When LiTa3O8 in P21/c is calculated with hybrid DFT (HSE06), the high-frequency dielectric constant is 4.38, the lowest zone-center optical phonon frequency is 49 cm^-1 and the maximum phonon frequency ω_max at Γ (with NAC) is 943 cm^-1.
We ran DFT (r2SCAN) on Sr2Ga6O11 in Pnnm and found that its high-frequency dielectric constant is 3.39, its lowest zone-center optical phonon frequency is -15 cm^-1 and its maximum phonon frequency ω_max at Γ (with NAC) is 823 cm^-1.
We ran HSE06, on the structure from r²SCAN on tetragonal BrCa2FeO3 in #129 and found that its high-frequency dielectric constant is 3.90.
When rhombohedral SeTeZn2 in #160 is calculated with HSE06+D3, the high-frequency dielectric constant is 6.75, the lowest zone-center optical phonon frequency is 46 cm^-1 and the maximum phonon frequency ω_max at Γ (with NAC) is 248 cm^-1.
When orthorhombic O4SnV in #65 is calculated with HSE06, on the structure from r²SCAN+U, the high-frequency dielectric constant is 5.30.
When cubic Bi4Cu3La3 in #220 is calculated with DFT (r2SCAN), the high-frequency dielectric constant is 25.43, the lowest zone-center optical phonon frequency is 61 cm^-1, the maximum phonon frequency ω_max at Γ (with NAC) is 157 cm^-1 and the average frequency of the IR-active modes is 101 cm^-1.
We ran r²SCAN0 on thortveitite-type Ge2O7Sc2 and found that its high-frequency dielectric constant is 3.22, its lowest zone-center optical phonon frequency is 69 cm^-1 and its maximum phonon frequency ω_max at Γ (with NAC) is 1121 cm^-1.
We ran r²SCANh on orthorhombic AlCuSSe in #24 and found that its high-frequency dielectric constant is 5.96, its lowest zone-center optical phonon frequency is 67 cm^-1 and its maximum phonon frequency ω_max at Γ (with NAC) is 463 cm^-1.
We ran r²SCANh on monoclinic BaO11Ti5 in #14 and found that its high-frequency dielectric constant is 5.07, its lowest zone-center optical phonon frequency is 57 cm^-1 and its maximum phonon frequency ω_max at Γ (with NAC) is 884 cm^-1.
When monoclinic CsHg2I5 in #11 is calculated with DFT (r2SCAN), the high-frequency dielectric constant is 4.66.
When schafarzikite-type MgO4Sb2 is calculated with DFT (r2SCAN), the high-frequency dielectric constant is 4.20, the lowest zone-center optical phonon frequency is 57 cm^-1 and the maximum phonon frequency ω_max at Γ (with NAC) is 751 cm^-1.
When tetragonal AgAlMg2Te4 in #121 is calculated with HSEsol, the high-frequency dielectric constant is 6.00, the lowest zone-center optical phonon frequency is 41 cm^-1 and the maximum phonon frequency ω_max at Γ (with NAC) is 332 cm^-1.
We ran DFT (r2SCAN) on orthorhombic Mg2N3Nb in #36 and found that its high-frequency dielectric constant is 5.25, its lowest zone-center optical phonon frequency is 173 cm^-1, its maximum phonon frequency ω_max at Γ (with NAC) is 871 cm^-1, its average frequency of the IR-active modes is 456 cm^-1 and its ionic contribution to the static dielectric constant is 5.18.
We ran DFT (r2SCAN) on orthorhombic In2MgO4 in #62 and found that its high-frequency dielectric constant is 4.17, its lowest optical phonon frequency is -113 cm^-1 and its maximum phonon frequency ω_max at Γ (with NAC) is 702 cm^-1.
We ran PBE0 on Ba2HfO4 in I4/mmm and found that its high-frequency dielectric constant is 3.86, its lowest zone-center optical phonon frequency is 83 cm^-1 and its maximum phonon frequency ω_max at Γ (with NAC) is 645 cm^-1.
When Al2Cd3Ge3O12 garnet is calculated with DFT (r2SCAN), the high-frequency dielectric constant is 3.67, the lowest zone-center optical phonon frequency is 81 cm^-1, the maximum phonon frequency ω_max at Γ (with NAC) is 850 cm^-1 and the average frequency of the IR-active modes is 171 cm^-1.
When trigonal Ca2MgO3 in #164 is calculated with r²SCAN0, the high-frequency dielectric constant is 3.18, the lowest zone-center optical phonon frequency is 171 cm^-1 and the maximum phonon frequency ω_max at Γ (with NAC) is 636 cm^-1.
When CuPt-type GaInP2 is calculated with HSE06+D3, the high-frequency dielectric constant is 8.93, the lowest zone-center optical phonon frequency is 66 cm^-1 and the maximum phonon frequency ω_max at Γ (with NAC) is 402 cm^-1.
We ran r²SCANh on tetragonal CdCu2S4Si in #121 and found that its high-frequency dielectric constant is 6.20, its lowest zone-center optical phonon frequency is 62 cm^-1 and its maximum phonon frequency ω_max at Γ (with NAC) is 546 cm^-1.
When tetragonal FeGeO6Sb in #102 is calculated with HSE06, on the structure from r²SCAN+U, the high-frequency dielectric constant is 4.40.
We ran HSEsol on rhombohedral BaO2Sr in #166 and found that its high-frequency dielectric constant is 3.60, its lowest zone-center optical phonon frequency is 79 cm^-1 and its maximum phonon frequency ω_max at Γ (with NAC) is 452 cm^-1.
When trigonal CdMg2O3 in #164 is calculated with r²SCAN0, the high-frequency dielectric constant is 3.43, the lowest zone-center optical phonon frequency is 137 cm^-1 and the maximum phonon frequency ω_max at Γ (with NAC) is 678 cm^-1.
We ran hybrid DFT (HSE06) on monoclinic Nb2O6Sn in #15 and found that its high-frequency dielectric constant is 5.64, its lowest zone-center optical phonon frequency is 29 cm^-1 and its maximum phonon frequency ω_max at Γ (with NAC) is 925 cm^-1.
We ran r²SCANh on garnet-type Ca3O12Te2Zn3 and found that its high-frequency dielectric constant is 3.44, its lowest zone-center optical phonon frequency is 85 cm^-1 and its maximum phonon frequency ω_max at Γ (with NAC) is 781 cm^-1.
We ran hybrid DFT (HSE06) on LaCuW2O8 in P-1 and found that its high-frequency dielectric constant is 4.11, its lowest zone-center optical phonon frequency is 47 cm^-1 and its maximum phonon frequency ω_max at Γ (with NAC) is 983 cm^-1.
We ran DFT (r2SCAN) on rhombohedral MgO3Zr in #148 and found that its high-frequency dielectric constant is 3.86, its lowest zone-center optical phonon frequency is 176 cm^-1, its maximum phonon frequency ω_max at Γ (with NAC) is 738 cm^-1 and its average frequency of the IR-active modes is 316 cm^-1.
When monoclinic O8Sr2Ti3 in #12 is calculated with hybrid DFT (HSE06), the high-frequency dielectric constant is 4.01, the lowest zone-center optical phonon frequency is 53 cm^-1 and the maximum phonon frequency ω_max at Γ (with NAC) is 764 cm^-1.
When Ra5Nb2O10 in Cmc21 is calculated with r²SCANh, the high-frequency dielectric constant is 3.93, the lowest zone-center optical phonon frequency is -74 cm^-1 and the maximum phonon frequency ω_max at Γ (with NAC) is 793 cm^-1.
We ran r²SCANh on LuAuO2 in R-3m and found that its high-frequency dielectric constant is 5.12, its lowest zone-center optical phonon frequency is 82 cm^-1 and its maximum phonon frequency ω_max at Γ (with NAC) is 680 cm^-1.
We ran DFT (r2SCAN) on cubic Ba6O8Zr in #225 and found that its high-frequency dielectric constant is 3.67, its lowest optical phonon frequency is 26 cm^-1 and its maximum phonon frequency ω_max at Γ (with NAC) is 544 cm^-1.
When stronalsite (Al4Na2O16Si4Sr) is calculated with DFT (r2SCAN), the high-frequency dielectric constant is 2.46, the lowest optical phonon frequency is 35 cm^-1, the maximum phonon frequency ω_max at Γ (with NAC) is 1155 cm^-1 and the dielectric factor 1/ε∞ − 1/ε0 in the Fröhlich coupling is 0.2479.
When monoclinic BaO10W3 in #14 is calculated with r²SCANh, the high-frequency dielectric constant is 3.87, the lowest zone-center optical phonon frequency is 36 cm^-1 and the maximum phonon frequency ω_max at Γ (with NAC) is 1036 cm^-1.